Computed values

CaI₂(0001)/BaMg₂P₂(0001) heterostructure, lattice match 2 / r2SCAN+rVV10 with HSE06 band edges / valence band discontinuity ΔEv (positive if higher in CaI₂) -2.69 eV / conduction band discontinuity ΔEc (positive if higher in CaI₂) -0.164 eV
P63/mmc AgCoO2(0001) on R-3c IrF3(0001) / r2SCAN+rVV10 with HSE06 band edges / valence band discontinuity ΔEv (positive if higher in AgCoO₂) -0.487 eV / conduction band discontinuity ΔEc (positive if higher in AgCoO₂) -0.922 eV
trigonal SiO₂(011̄1)/BeS(110) heterostructure / r2SCAN+rVV10 with HSE06 band edges / valence band discontinuity ΔEv (positive if higher in SiO₂) -2.79 eV / conduction band discontinuity ΔEc (positive if higher in SiO₂) 0.991 eV
LaCuOS(102)/CuGaSe₂(110) heterostructure / r2SCAN+rVV10 with HSE06 band edges / valence band discontinuity ΔEv (positive if higher in LaCuOS) -0.00288 eV / conduction band discontinuity ΔEc (positive if higher in LaCuOS) 1.49 eV
LiF(100)/rhombohedral CuAlO₂(011̄2) heterostructure / r2SCAN+rVV10 with HSE06 band edges / valence band discontinuity ΔEv (positive if higher in LiF) -5.53 eV / conduction band discontinuity ΔEc (positive if higher in LiF) 2.82 eV
BaO(100)/InVO₄(011) heterostructure / r2SCAN+rVV10 with HSE06 band edges / valence band discontinuity ΔEv (positive if higher in BaO) 3.10 eV / conduction band discontinuity ΔEc (positive if higher in BaO) 1.68 eV
LiI(100)/InGaO₃(112̄0) heterostructure / r2SCAN+rVV10 with HSE06 band edges / valence band discontinuity ΔEv (positive if higher in LiI) 1.34 eV / conduction band discontinuity ΔEc (positive if higher in LiI) 3.01 eV
trigonal La₂O₃(0001)/CaAl₄O₇(100) heterostructure / r2SCAN+rVV10 with HSE06 band edges / valence band discontinuity ΔEv (positive if higher in La₂O₃) 0.978 eV / conduction band discontinuity ΔEc (positive if higher in La₂O₃) 0.372 eV